DFT results

r2SCAN+rVV10 gives an otherwise clean buckled-dimer Si(100)-p(2×2) slab with adsorbed atomic Cl (coverage 0.85 per nm²) a deformation energy of the surface of 0.45 eV, an interaction energy of the deformed adsorbate and surface of -4.50 eV, a nonlocal dispersion term of the adsorption energy of -0.09 eV, a zero-point energy change on adsorption of 0.03 eV and a highest harmonic wavenumber of the adsorbate of 524 cm-1. r2SCAN+rVV10 gives adsorbed GeCl₂ on alpha-cristobalite SiO₂(101), 4.9 single SiOH/nm² (coverage 0.61 per nm², intact) a deformation energy of the surface of 0.24 eV, a deformation energy of the adsorbate of 0.07 eV, an interaction energy of the deformed adsorbate and surface of -1.25 eV, a nonlocal dispersion term of the adsorption energy of -0.21 eV, a zero-point energy change on adsorption of 0.02 eV and a highest harmonic wavenumber of the adsorbate of 351 cm-1. r2SCAN+rVV10 predicts that 1-dimethylamino-2-propanol adsorbed on hydroxylated α-Al2O3(0001), with 15.3 bridging OH per nm² (coverage 0.73 per nm², intact) has a deformation energy of the surface of 0.12 eV, a deformation energy of the adsorbate of 0.22 eV, an interaction energy of the deformed adsorbate and surface of -1.38 eV and a nonlocal dispersion term of the adsorption energy of -0.39 eV. r2SCAN+rVV10 gives octafluorocyclobutane adsorbed on fluorinated monoclinic HfO2(001), with 7.6 bridging F per nm² (coverage 0.95 per nm², intact) (remark: one of several forms of this termination; the surface is metastable, as it has a lower form) a deformation energy of the surface of 0.03 eV, a deformation energy of the adsorbate of 0.03 eV, an interaction energy of the deformed adsorbate and surface of -0.70 eV and a nonlocal dispersion term of the adsorption energy of -0.35 eV. r2SCAN+rVV10 gives SiH₃(NiPr₂) adsorbate on a clean TiO₂(101) substrate (anatase phase) (coverage 0.86 per nm², intact) a deformation energy of the surface of 0.05 eV, a deformation energy of the adsorbate of 0.04 eV, an interaction energy of the deformed adsorbate and surface of -0.97 eV and a nonlocal dispersion term of the adsorption energy of -0.45 eV. r2SCAN+rVV10 gives SF₆ on the unpassivated, Ti-terminated (111) surface of TiN (coverage 1.08 per nm², intact) (remark: the slab's magnetism is unchecked; the slab's magnetism is probably much exaggerated; at best metastable, as a reacted form is lower in r2SCAN+rVV10) a deformation energy of the surface of 0.00 eV, a deformation energy of the adsorbate of 0.02 eV, an interaction energy of the deformed adsorbate and surface of -0.24 eV and a nonlocal dispersion term of the adsorption energy of -0.21 eV. r2SCAN+rVV10 gives Si(nPr)(OMe)3 adsorbed on bare Co(0001) (coverage 0.68 per nm², intact) a deformation energy of the surface of 0.14 eV, a deformation energy of the adsorbate of 0.17 eV, an interaction energy of the deformed adsorbate and surface of -1.81 eV and a nonlocal dispersion term of the adsorption energy of -0.80 eV. r2SCAN+rVV10 predicts that N₂O on the clean bixbyite In₂O₃(111) surface (coverage 0.56 per nm², intact) has a deformation energy of the surface of 0.02 eV, a deformation energy of the adsorbate of 0.01 eV, an interaction energy of the deformed adsorbate and surface of -0.51 eV, a nonlocal dispersion term of the adsorption energy of -0.16 eV, a zero-point energy change on adsorption of 0.02 eV and a highest harmonic wavenumber of the adsorbate of 2353 cm-1.